First-principles data

Q: What does r2SCAN+rVV10 give for a free-standing (001) film of 4 cation layers cut from tetragonal (P42/nmc) HfO2 (indexed on a 3.6 × 3.6 × 5.2 Å cell, with 2 H2O taken up on each face per 25 Å² cell) (remark: not checked against measurements; the film left that phase as it relaxed, and what it became depends on the search)?
A: The effective coordination number in cation layer 1 from the surface, averaged over both faces is 6.6 and the effective coordination number in cation layer 2 from the surface, averaged over both faces is 6.7.

Q: What does B2GP-PLYP-D3(BJ)//ωB97X-D3(BJ) give for the gas-phase dissociative ionization e⁻ + AgCp → Ag⁺ + Cp + 2 e⁻ (remark: not checked against measurements)?
A: The thermodynamic energy threshold E_thr at 0 K is 9.17 eV.